DFT results

clean Cu(111), hydridodimethylaluminium adsorbed on a full inhibitor layer of butanethiol (bound by BuSH → C4H9S* + ½ H2; 6.1 per nm²), less one molecule per cell,, 1.48 nm² cell by optB88-vdW//r2SCAN+rVV10 (remark: not checked against measurements) => energy of molecular adsorption, with negative values meaning bound -1.40 eV
amorphous WO3 with 4.1 OH per nm² (a model of tungsten's native oxide), carrying the product of O-H* + RuCpEt(CO)2 → O-Ru(C5H5)(CO)2* + C2H6, H2 adsorbed, 1.46 nm² cell by rev-vdW-DF2//r2SCAN+rVV10 (remark: not checked against measurements; one patch of a glass that a learned potential made; the precursor's own reaction is doubtful) => energy of molecular adsorption, with negative values meaning bound -0.09 eV
bare (100) face of TiN, reaction [C6H6N]* + ZnEt2 → Et* + [C6H6N]ZnEt (ZnEt2 = diethylzinc) at a full inhibitor layer of aniline (bound by aniline → C6H6N* + ½ H2; 4.5 per nm²), 1.78 nm² cell by optB88-vdW//r2SCAN+rVV10 (remark: not checked against measurements; from a constrained structure, not a true saddle) => ETS − E(separated reactants) 1.66 eV, barrier height measured from the adsorbed state 2.22 eV
bare Ru(0001), reaction CoCp2 → C10H9Co* + H* (by C-H scission; CoCp2 = bis(cyclopentadienyl)cobalt) at a full inhibitor layer of (dimethylamino)trimethylsilane (bound by SiMe3(NMe2) → SiC5H14N* + ½ H2; 1.9 per nm²), less one molecule per cell,, 1.57 nm² cell, gas at 10 Pa by transition-state theory on r2SCAN+rVV10 (remark: not checked against measurements; an unconfirmed saddle; assumes that the H is carried off; with estimated vibrations) => log10 of the net rate per site in s⁻¹ at 150 °C, ignoring competing reactions 4.3, log10 of the net rate per site in s⁻¹ at 250 °C, ignoring competing reactions 4.2, log10 of the net rate per site in s⁻¹ at 350 °C, ignoring competing reactions 4.2
W(110), with half a layer of O in threefold hollows (2×1), inhibitor layer of butanethiol (bound by BuSH → C4H9S* + ½ H2), 1.70 nm² cell by r2SCAN+rVV10 (remark: this method missed its lab check on layers' densities and losses) => ΔE per molecule added, θ = 0 → 0.6 nm⁻² -2.25 eV
(101) face of α-cristobalite (SiO₂) bearing 4.9 single silanol groups per square nanometer, reaction O-H* + MoCl5 → O-MoCl4* + HCl at a full inhibitor layer of (dimethylamino)trimethylsilane (bound by SiMe3(NMe2) + H* → SiC3H9* + C2H7N; 2.5 per nm²), less one molecule per cell,, 1.63 nm² cell, gas at 10 Pa by transition-state theory on optB88-vdW//r2SCAN+rVV10 (remark: not checked against measurements; an unconfirmed saddle; with estimated vibrations) => Arrhenius activation energy for reaction from the adsorbed state (400 °C) 0.48 eV, log10 of the surface reaction rate constant relative to the adsorbed state, k in s⁻¹, T = 400 °C 7.2, decadic logarithm of the reverse reaction rate constant, k in s⁻¹, at 400 °C 10.8, log10 of the reaction probability at 400 °C -3.2
amorphous InGaZnO₄ with 6.9×10¹⁴ OH/cm², reaction O-H* + HfCp(NMe2)3 → O-Hf(C5H5)(NMe2)2* + HNMe2 (HfCp(NMe2)3 = (cyclopentadienyl)tris(dimethylamido)hafnium), 1.16 nm² cell, gas at 10 Pa by transition-state theory on optB88-vdW//r2SCAN+rVV10 (remark: r2SCAN+rVV10 missed its lab check on sticking probabilities; a lower path may exist; one patch of a glass that a learned potential made; the slab has a lower form; with estimated vibrations) => log10 of the surface reaction rate constant relative to the adsorbed state, k in s⁻¹, T = 250 °C 3.6
disordered RuO2 layer on Ru(0001), with 3.8 OH per nm² (a model of ruthenium's native oxide), reaction O-H* + AlMe3 → O-AlMe2* + CH4 (AlMe3 = trimethylaluminium), 1.57 nm² cell by optB88-vdW//r2SCAN+rVV10 (remark: not checked against measurements; its electronic state is in doubt; one patch of a glass that a learned potential made; the reference surface relaxed to a lower form) => energy of the adsorbed products relative to the separated reactants -2.42 eV, ΔE, separated reactants → separated products -2.23 eV, overall energy change from isolated reactants to isolated products (with annealing of the surface) -2.34 eV, desorption energy of the gaseous by-product 0.20 eV
bare (110) face of NiAl, MoCl5 adsorbed on a full inhibitor layer of butanethiol (bound by BuSH → C4H9S* + ½ H2; 6.5 per nm²), less one molecule per cell,, 0.92 nm² cell by transition-state theory on r2SCAN+rVV10 (remark: not checked against measurements; each molecule is taken to wait as the bound ion; the adsorbed precursor is ionized, so this holds only at about one per cell; the reference layer relaxed to a lower form; with estimated vibrations) => Arrhenius Ea for molecular desorption at 400 °C 1.54 eV, log10(A_des / s⁻¹) for molecular desorption at 400 °C 16.8, log10(k_des/s⁻¹) for molecular desorption at 250 °C 2.0, log10(k_des/s⁻¹) for molecular desorption at 400 °C 5.3, log10(k_des/s⁻¹) for molecular desorption at 550 °C 7.4
clean Mo(110), (cyclopentadienyl)indium adsorbed on a full inhibitor layer of (dimethylamino)trimethylsilane (bound by SiMe3(NMe2) → SiC5H14N* + ½ H2; 2.0 per nm²), 1.54 nm² cell by optB88-vdW//r2SCAN+rVV10 (remark: not checked against measurements; it binds more strongly between the inhibitors) => energy of molecular adsorption, with negative values meaning bound -0.51 eV
bare cubic TaN(100), distorted, reaction C2H3O2* + H2 → AcOH + H* at a full inhibitor layer of acetic acid (bound by AcOH → C2H3O2* + ½ H2; 5.2 per nm²), 1.54 nm² cell by optB88-vdW//r2SCAN+rVV10 (remark: r2SCAN+rVV10 missed its lab check on layers' densities and losses; a structure isn't fully relaxed; the ideal slab's distortion is peculiar to this cell) => ΔE, separated reactants → separated products 2.81 eV, desorption energy of the gaseous by-product 1.85 eV
Si0.5Ge0.5(100), with OH on each dimer's Si and H on its Ge, on alternate sides of the row versus amorphous SiO2 with 4.1 OH per nm², initial uptake of Mo(CO)6 with no inhibitor, precursor at 10 Pa by transition-state theory on r2SCAN+rVV10 (no better than guessing on published processes) (remark: this method missed its lab check on sticking probabilities; first steps on ideal surfaces, not a film's selectivity; one patch of a glass that a learned potential made; the slab has a lower form; this approach missed its lab check on selectivity) => log10 uptake-rate ratio, hydroxylated SiGe vs. SiO₂, at 150 °C -3.5, log10 uptake-rate ratio, hydroxylated SiGe vs. SiO₂, at 250 °C -2.8, log10 uptake-rate ratio, hydroxylated SiGe vs. SiO₂, at 350 °C -2.4
amorphous Ta₂O₅ with 4.7×10¹⁴ OH/cm², reaction O-H* + MoCp2H2 → O-MoH(C5H5)2* + H2 (MoCp2H2 = bis(cyclopentadienyl)dihydridomolybdenum), 1.27 nm² cell by rev-vdW-DF2//r2SCAN+rVV10 (remark: not checked against measurements; a structure isn't fully relaxed; one patch of a glass that a learned potential made; the slab has a lower form) => energy of the adsorbed products relative to the separated reactants -1.06 eV, ΔE, separated reactants → separated products -0.99 eV, desorption energy of the gaseous by-product 0.07 eV
(0001) face of 4H-SiC with a single hydrogen atom on every outermost silicon, reaction Si-H* + Hf(MeCp)2Me(OMe) → Si-OMe* + HfH(MeCp)2Me (Hf(MeCp)2Me(OMe) = methoxo(methyl)bis(methylcyclopentadienyl)hafnium), 0.98 nm² cell, gas at 10 Pa by transition-state theory on ωB97M-V//r2SCAN+rVV10 (remark: r2SCAN+rVV10 missed its lab check on sticking probabilities; a lower path may exist; on the hexagonally stacked one of this polytype's two terraces; with estimated vibrations) => log10 of the surface reaction rate constant relative to the adsorbed state, k in s⁻¹, T = 250 °C -15.1
2×1-reconstructed Ge(100) with both atoms of each dimer terminated by one H apiece, reaction Si2H6 → SiH2(SiH3)* + H*, 1.28 nm² cell, gas at 10 Pa by transition-state theory on optB88-vdW//r2SCAN+rVV10 (remark: r2SCAN+rVV10 missed its lab check on sticking probabilities; with estimated vibrations) => log10 of the net rate per site in s⁻¹ at 150 °C, ignoring competing reactions -13.3, log10 of the net rate per site in s⁻¹ at 250 °C, ignoring competing reactions -10.5, log10 of the net rate per site in s⁻¹ at 350 °C, ignoring competing reactions -8.9, log10 of the net rate per site in s⁻¹ at 450 °C, ignoring competing reactions -9.1
Cu2O(100) with 5.6 bridging OH per nm² (a model of copper's native oxide), carrying the product of O-H* + Mo(NtBu)2(NMe2)2 → O-Mo(NtBu)2(NMe2)* + HNMe2, reaction Mo(NtBu)2(NMe2)* + H2 → MoH(NtBu)2* + HNMe2, 1.43 nm² cell, gas at 10 Pa by transition-state theory on optB88-vdW//r2SCAN+rVV10 (remark: not checked against measurements; a higher saddle may lie on the way; an approximate top, which may be no true saddle) => Arrhenius activation energy for reaction from the adsorbed state (250 °C) 0.92 eV, log10 of the surface reaction rate constant relative to the adsorbed state, k in s⁻¹, T = 250 °C 1.6, decadic logarithm of the reverse reaction rate constant, k in s⁻¹, at 250 °C 7.0, log10 of the reaction probability at 250 °C -11.3